Simulation summary

[DFT-PBEsol] FH4K5 (C2/m): formation energy from the elements = -0.72 eV/atom
[MACE-MPA-0 (machine-learned potential)] ordered BaZr0.5Ti0.5O3 (Fm-3m): formation energy from the elements = -3.30 eV/atom